At the LAK on r2SCAN geometries level, 4H-SiC (P63mc) with Sn on 6.25% of the C sites (3.0×10²¹ cm⁻³) (periodic array of neutral dopants, site beside 4 Si (hexagonal), at the undoped r2SCAN lattice, site symmetry 3m, no spin-orbit coupling) (remark: not checked against measurements; another form is close in energy, and other methods may prefer it; the doped cell is a semimetal) shows a calculated mean energy of the lowest Sn p level in the gap (above the valence band edge) of 1.50 eV, a calculated bottom of the lowest Sn p level in the gap (above the valence band edge) of 0.81 eV, a calculated top of the lowest Sn p level in the gap (above the valence band edge) of 2.15 eV, a filling of the lowest Sn p level in the gap of 100 % and a share on Sn of the lowest Sn p level in the gap of 36 %.